Computed values

The band of the symmetric O-C stretch of CH bonded to two O (mixed with the bend of CH bonded to two O; one mode per cell) at the reacting site after the step O-HfCl3* + HCOOH → O-HfCl2(O2CH)* + HCl (earlier: HfCl4 binds at O-H and loses Cl as HCl) on (101) surface of α-cristobalite SiO2 with 4.9 Q³ silanols/nm² (1.6 nm² cell) was studied in GGA-PBEsol (remark: such values missed their lab check in r2SCAN+rVV10; another conformer than in r2SCAN+rVV10; the product may have lower forms), where its wave number (harmonic) equals 1354 1/cm.